DFT results

hydroxylated monoclinic ZrO₂(1̄11) surface (4.5 bridging OH/nm²), C atom (bonded to O and Co; one of 6 alike) of intact adsorbed dicobalt hexacarbonyl tert-butylacetylene, coverage = 0.75/nm2 | r2SCAN+rVV10 (remark: at best metastable, as a reacted form is lower) | bond length C-O 1.15 Å | bond length C-Co 1.78 Å | height above the adsorbate-free surface's top heavy atom 2.2 Å
unpassivated germanium (100) in the p(2×2) tilted-dimer structure, C atom (in CO; bonded to O, and to Ge of the surface) of reacted W(CO)6 (split into C5O5W (on Ge) and CO (on Ge)), coverage = 0.78/nm2 | r2SCAN+rVV10 (remark: other products may be lower) | bond length C-O 1.14 Å | bond length C-Ge (to the surface) 1.97 Å | height above the adsorbate-free surface's top heavy atom 1.0 Å
OH-terminated α-cristobalite SiO₂(101) bearing 4.9 single Si–OH groups per square nanometer, C atom (in a molecule with no bond to the surface; bonded to O and 3 C) of intact adsorbed tBuOH, coverage = 0.61/nm2 | r2SCAN+rVV10 | bond length C-O 1.46 Å | bond length C-C 1.52 Å | height above the adsorbate-free surface's top heavy atom 2.3 Å